DFT results

formula & symmetry & case & method & result \\
\hline
RbNaAg2Se2 & P-3m1 & on the lattice of KNaAg2Se2 & hybrid DFT (HSE06) & mean distance to the nearest neighbour 2.857 Å; mean distance from the Rb site to its 12 nearest neighbours 3.626 Å \\
K$_2$NaBi & F$\bar{4}$3m & - & mTASK & mean electron mass 0.24 m_e \\